DFT results

According to DFT-HSE06, a Ga vacancy near the interface of Al2SiO5 on GaN(0001) (0.8 Å into the GaN from interface 1, the Ga face, (0001), of GaN against Al2SiO5, at a site bonded to 3 N + 1 O) (remark: one site in one model; a metastable level; a broken-symmetry spin state; this method missed its lab check) has a transition level above valence band of amorphous Al2SiO5 (0/-1) of 2.09 eV and a transition level below conduction band of amorphous Al2SiO5 (0/-1) of 3.63 eV.